Computed values

rev-vdW-DF2 gives the band of the antisymmetric C-H stretch of CH3 bonded to Si (6 modes per cell) at the reacting site before the step O-SiMe3* + SiCl4 → O-SiCl3* + SiMe3Cl (earlier: SiMe3(NMe2) binds at O-H and loses NMe2 as HNMe2) on α-cristobalite SiO2(101) with 4.9 single silanols per nm² (1.6 nm² cell) (remark: such values missed their lab check in r2SCAN+rVV10) an intensity-weighted harmonic frequency ΣI_iω_i/ΣI_i of 3010 1/cm.